DFT results

Crystal  System  Theory  Remark  Result
a-TiO2 with a surface OH coverage of 4.1 per nm²  reaction MoCl5 → MoCl4* + Cl* (with one of the surface's O pulled off it and onto the Mo), 1.46 nm² cell  r2SCAN+rVV10  one patch of a glass that a learned potential made; other bonds change too  Mo-O distance at the transition state (a bond that the reaction forms) 1.73 Å; Cl-Ti distance at the transition state (a bond that the reaction forms) 2.36 Å; Mo-Cl distance at the transition state (a bond that the reaction breaks) 3.17 Å; lower bound on the transition state's imaginary frequency 41 cm-1
a-SiO2 surface terminated by 4.1 Si-CH3 nm⁻²  reaction Mo(CO)6 → Mo(CO)5* + CO, 1.45 nm² cell  r2SCAN+rVV10  one patch of a glass that a learned potential made; the slab may have a lower form  Mo-O distance at the transition state (a bond that the reaction forms) 2.89 Å; Mo-C distance at the transition state (a bond that the reaction breaks) 3.12 Å; lower bound on the transition state's imaginary frequency 86 cm-1; zero-point correction to the transition-state energy (relative to the separated reactants) -0.03 eV